We ran HSE06 on Na on Al's site in wurtzite AlN (P63mc) (charge +2, spin 1, about C3v symmetry, nucleus: N with 3 Al at 1.89 to 1.92 Å and 1 Na at 2.21 Å, with the most spin, mean of 3 alike) (remark: the ground state is unsure; may be spin-contaminated) and found that its net p spin on the atom (in its PAW sphere) is 0.500 electrons.

When an O atom (bonded to 3 In and 1 Zn; 3.83 Å from the defect) at interstitial H (charge +1; as a hydroxyl; nearest metals In at 2.6 Å, In at 2.8 Å, In at 2.9 Å, In at 2.9 Å and In at 3.1 Å) in amorphous indium zinc oxide with an atomic In:Zn ratio of 5:1 is calculated with HSE06 on r2SCAN geometries (remark: such values missed their lab check; a learned potential made the glass), the quadrupole coupling C_Q of ¹⁷O is -2.11 MHz.

When a surface O atom (bonded to 3 Al; 2.8 Å below the adsorbate-free surface's top heavy atom) beside intact adsorbed pyridine on bare a-Al₂O₃ surface (coverage 0.90 per nm²) is calculated with HSE06 ΔSCF on r2SCAN+rVV10 geometries (remark: one small patch, and a learned potential made the glass; a bond of the surface opens), the core-level O 1s binding energy (from the vacuum level of the adsorbate-free surface, calibrated to one measured line) is 536.37 eV and the core-level O 1s binding-energy shift (relative to the substrate's own line) is -0.46 eV.

We ran r2SCAN on migration of the Pt interstitial in N1 Nb2 (No. 162) and found that its Bader charge of Pt (in the lowest state) is -1.19 e, its magnetic moment of Pt (in the lowest state) is 0 μB, its relaxation volume (in the lowest state) is 18.3 Å³, its shortest Pt-Nb distance (in the lowest state) is 2.45 Å and its shortest Pt-N distance (in the lowest state) is 2.66 Å.

We ran optB88-vdW//rev-vdW-DF2 on the reaction Rh(acac)(cod)* + O* → Rh(acac)* + cyclo[CH(O)CH2CH2CHCHCH2CH2CH]* on Rh(111) precovered with 5.1 O per nm² (1.57 nm² cell, acac: acetylacetonate, cod: 1,5-cyclooctadiene) (remark: the same calculation in rev-vdW-DF2 missed its lab check on clean surfaces' barriers; the barrier may be far too high, as the path may not begin at the reactant's lowest pose; the path may rise further; only an estimate, as no saddle converged) and found that its activation barrier from the separately adsorbed reactants is 3.01 eV.

When a parallel bilayer of CdI2-type ZnBr2 on PtSe2 midway between AbC AbC and AbC BcA stacking (sites lettered from the bottom, anions in capitals, strained to a common lattice) is calculated with optB86b-vdW (remark: not checked against measurements), the electrostatic potential step (vacuum above minus below) is 175.9 mV.

When an O atom (bonded to 3 Ga; 2.76 Å from the defect) at an O vacancy holding one H (charge -1; as H on metal; the missing O was bonded to 3 Ga; nearest metals Ga at 1.5 Å, Ga at 1.7 Å, Ga at 2.1 Å, Zn at 3.6 Å and Ga at 3.6 Å) in amorphous Ga-Zn oxide (Ga:Zn = 2:1) is calculated with HSE06 on r2SCAN geometries (remark: such values missed their lab check; a learned potential made the glass; metals trap two of the electrons), the quadrupole coupling C_Q of ¹⁷O is 5.98 MHz.

We ran r2SCAN ΔSCF on r2SCAN+rVV10 geometries on an N atom (bonded to 2 C and Zr; one of 3 alike) of intact adsorbed Zr(NMe2)4 on silicon (100) surface in the 2×1 reconstruction with one fluorine atom bonded to each dimer atom (coverage 0.85 per nm²) (remark: not checked against measurements; at best metastable, as a reacted form is lower) and found that its core-level N 1s binding-energy shift (relative to N bonded to 2 C and Zr in gaseous Zr(NMe2)4) is 0.78 eV, its initial-state part of the N 1s shift (relative to N bonded to 2 C and Zr in gaseous Zr(NMe2)4) is 1.77 eV and its final-state (screening) part of the N 1s shift (relative to N bonded to 2 C and Zr in gaseous Zr(NMe2)4) is -0.99 eV.